HSE06 hybrid DFT gives a Ga atom occupying a Sn lattice site in InSnSb (space group P3m1) (16.7% Ga substitution) an electronic DOS in a window of about ±0.4 eV centered on the Fermi energy of 0.322 states/eV per atom.

r2SCAN+SOC predicts that Y6ZnTe3S2 (space group C2/m) has an electronic DOS in a window of about ±0.4 eV centered on the Fermi energy of 0.392 states/eV per atom.

r2SCAN meta-GGA gives a Mn atom occupying an Al lattice site in Nb₂AlC MAX phase (space group P6₃/mmc) (site fraction 1/8) an electronic DOS in a window of about ±0.4 eV centered on the Fermi energy of 0.380 states/eV per atom, a spin polarization near EF of 1.85 %, a net spin magnetisation per cell of 4.048 μ_B and a maximum atom-resolved spin moment of 4.165 μ_B.

r2SCAN meta-GGA predicts that a nanosheet of Zr₂VS₄Te₂ has an electronic DOS in a window of about ±0.4 eV centered on the Fermi energy of 0.333 states/eV per atom, a spin polarization near EF of 63.73 % and a maximum atom-resolved spin moment of 1.530 μ_B.

GGA-PBEsol predicts that Mg substituting for Sc in CaScPt2Ga2 (space group P-3m1) (1 in 6) has an electronic DOS in a window of about ±0.4 eV centered on the Fermi energy of 0.562 states/eV per atom.

r2SCAN meta-GGA predicts that Hf5TiN6 (space group P2/m) has an electronic DOS in a window of about ±0.4 eV centered on the Fermi energy of 0.325 states/eV per atom.

GGA-PBEsol gives a Se atom occupying a Te lattice site in Sc₂Pd₉Te (space group P4/mmm) (site fraction 1/4) an electronic DOS in a window of about ±0.4 eV centered on the Fermi energy of 0.627 states/eV per atom.

GGA-PBEsol gives Zn substituting for Pt (site 4 of 4) in Pt9CuSn2 (space group P4/mmm) (1 in 18) an electronic DOS in a window of about ±0.4 eV centered on the Fermi energy of 0.611 states/eV per atom.